Simulation summary

Crystal	Space group	Functional	Result
strontium calcium hafnium oxide SrCaHf2O6	Imm2, No. 44	SevenNet-l3i5+D3(BJ) (machine-learned potential)	shear modulus (Hill average) 84.69 GPa; Young's modulus (Hill average) 216.8 GPa; Poisson's ratio (Hill average) 0.280; longitudinal speed of sound in a polycrystal 6.175 km/s; transverse speed of sound in a polycrystal 3.414 km/s; elastic Debye temperature 478.3 K
Al4PAs3	I-42m, No. 121	MACE-MPA-0 (machine-learned potential)	shear modulus (Hill average) 38.51 GPa; Young's modulus (Hill average) 100.9 GPa; elastic constant C11 121.7 GPa; elastic constant C12 71.68 GPa; elastic constant C13 72.21 GPa; elastic constant C33 121.8 GPa